compound  symmetry  case  method  remark  formation energy E_f [eV]
InBi2Te4  R-3m  neutral Te-on-In antisite, 28-atom cell, from the pure elements  MS-B86bl  doubtful: it includes the strain energy of another functional's geometry  1.2